Relaxed structures from a DFT study of the aqueous cleavage of the Si-Si bond of SiH3-SiH3 (a cluster model of silicon) by HF2⁻; 2 further explicit waters

They can include metastable forms and fragments. Learned potentials proposed many of the starting structures.

The reactants' complex (2 F, 11 H, 2 O and 2 Si atoms, charge -1, singlet), relaxed in B3LYP-D4 in a continuum of water:
17
pbc="F F F"
Si 2.191 -0.723 -1.086
Si 0.143 -0.053 -2.019
F -2.584 1.734 0.822
F -2.69 -0.432 1.549
O 0.154 1.804 1.17
O -0.111 -0.908 2.019
H 2.611 0.178 0.017
H 2.079 -2.106 -0.548
H 3.251 -0.714 -2.13
H -0.076 -0.787 -3.296
H 0.151 1.403 -2.315
H -0.988 -0.356 -1.109
H -2.658 0.675 1.171
H -0.806 1.904 1.001
H 0.231 0.864 1.437
H -1.081 -0.826 1.839
H 0.182 -1.657 1.479

The products' complex (2 F, 11 H, 2 O and 2 Si atoms, charge -1, singlet), relaxed in B3LYP-D4 in a continuum of water:
17
pbc="F F F"
Si -1.208 1.026 1.405
Si 2.357 -0.6 0.012
F -1.602 0.276 -0.249
F -0.839 1.737 2.954
O -0.297 1.095 -2.474
O -1.633 -2.39 -0.676
H -2.651 0.898 1.735
H -0.715 2.219 0.672
H -0.299 -0.124 1.644
H 3.614 -0.85 -0.738
H 1.307 -1.525 -0.477
H 2.597 -0.836 1.456
H 0.511 1.522 -2.154
H -0.76 0.809 -1.655
H 1.931 0.803 -0.203
H -0.699 -2.637 -0.745
H -1.615 -1.422 -0.507

An intermediate (2 F, 11 H, 2 O and 2 Si atoms, charge -1, singlet), relaxed in B3LYP-D4 in a continuum of water:
17
pbc="F F F"
Si -0.391 -0.38 1.914
Si -0.673 1.79 1.066
F 0.021 -3.012 -2.918
F -1.479 -1.083 0.423
O -0.427 -0.863 -1.916
O 1.937 0.449 -1.407
H 0.458 0.156 3.102
H 0.689 -1.253 1.368
H -1.446 -0.988 2.774
H -1.417 2.623 2.059
H 0.656 2.451 0.898
H -1.389 1.936 -0.233
H -0.162 -2.105 -2.482
H 0.416 -0.375 -1.75
H -0.855 -0.96 -1.015
H 1.83 1.413 -1.366
H 2.232 0.202 -0.517

An intermediate (2 F, 11 H, 2 O and 2 Si atoms, charge -1, singlet), relaxed in B3LYP-D4 in a continuum of water:
17
pbc="F F F"
Si -0.587 2.067 0.5
Si 2.042 -0.194 -1.739
F -0.216 3.171 -0.667
F -1.213 0.377 2.389
O -0.675 -1.934 -0.963
O -0.779 -1.883 1.679
H 0.712 1.5 0.9
H -1.487 1.115 -0.174
H -1.241 2.873 1.549
H 3.027 -0.575 -2.846
H 3.086 0.04 -0.647
H 1.88 1.271 -2.143
H -1.045 -0.591 2.093
H -1.412 -1.421 -1.331
H 0.154 -1.412 -1.231
H -1.487 -2.486 1.958
H -0.762 -1.919 0.673

An intermediate (2 F, 11 H, 2 O and 2 Si atoms, charge -1, singlet), relaxed in B3LYP-D4 in a continuum of water:
17
pbc="F F F"
Si 1.075 -2.019 -1.003
Si -1.799 0.203 1.646
F 2.066 -3.37 -0.792
F 1.088 2.096 -1.683
O -0.266 -0.294 -1.338
O 0.449 2.444 0.615
H 1.753 -1.107 -0.061
H 1.309 -1.809 -2.445
H -0.201 -2.623 -0.574
H -3.012 1.008 2.09
H -2.524 -1.083 1.272
H -1.308 -0.228 3.02
H 0.847 2.268 -0.7
H -0.689 -0.012 -0.48
H 0.225 0.502 -1.633
H -0.21 1.711 0.845
H 1.198 2.312 1.22
